Simulation summary

| compound | space group | system | functional | remark | result | experiment |
|---|---|---|---|---|---|---|
| HfSn4Se10 | P-3m1 | -1.5% uniaxial strain along [1-100] | r²SCAN+D3(BJ) | - | volume 25.9 Å³ per atom | - |
| CuAsTe3 | Cmc21, #36 | - | vdW-DF3-opt2 | - | formation energy 0.06 eV per atom | - |
| Cd3PbSeTe3 | Pmm2, #25 | -0.5% (001) biaxial strain | B3LYP | - | computed band gap 2.07 eV | - |
| ZrSeTe | Immm, #71 | pressure: 4.5 GPa | optB86b-vdW | - | density of states within about 0.2 eV of the Fermi level 0.831 states/eV per atom | - |
| Co8TiY3 | R3m, #160 | - | PBEsol | - | formation energy -0.20 eV per atom | - |
| VZnInF6 | P312, #149 | spins antiparallel between neighbouring (10-10) planes | PBEsol | - | largest spin moment on one atom 1.512 μB; energy relative to the ferromagnetic start 10.78 meV per V atom | - |
| SnBiPd | R3m, #160 | - | r2SCAN | - | density 9.762 g/cm³; mean distance to the nearest neighbour 2.769 Å; lattice constant a 3.622 Å; lattice constant c 19.49 Å; mean distance from the Bi site to its 3 nearest neighbours 2.854 Å | - |
| NaMgRbTe2 | I-4m2, #119 | - | PET-MAD-S 1.6 (machine-learned potential) | - | bulk modulus 18 GPa | - |
| MnGeN2 | R-3m, #166 | - | MN15-L | not the ground state | density of states within about 0.4 eV of the Fermi level 0.223 states/eV per atom; largest spin moment on one atom 3.533 μB | MnGeN2 (Pna21): ordered moment = 3.5 μB (for Mn, 298 K) |
| ordered Hf0.5Ti0.5ZrO | P1, #1 | pressure: 1.5 GPa | PBEsol | - | volume 14.5 Å³ per atom | - |
| elpasolite Cs2NaYBr6 | Fm-3m | - | BLYP | doubtful | hole mass (harmonic mean over directions) 1.534 m_e | - |
| SnTa3C | Cmcm, #63 | - | PBEsol | - | formation energy -0.35 eV per atom | - |
| ordered Hf0.5Zr0.5S1.25Te0.75 | Pm, #6 | - | LDA | doubtful: it includes the strain energy of another functional's geometry | formation energy -1.44 eV per atom | - |
| Co3Cu3Al2 | Amm2 | -0.75% biaxial strain in the (001) plane | PBEsol | doubtful | net magnetic moment 0.29 μB per atom | - |
| Sn4Mo3ReW4 | Amm2, #38 | - | PET-OMat-S (machine-learned potential) | - | formation energy 0.05 eV per atom | - |
| Ni5Au3 | I-4m2, #119 | ferromagnetic | r2SCAN | - | density of states within about 0.4 eV of the Fermi level 1.124 states/eV per atom; spin polarisation near the Fermi level -71.02 %; largest spin moment on one atom 0.709 μB | - |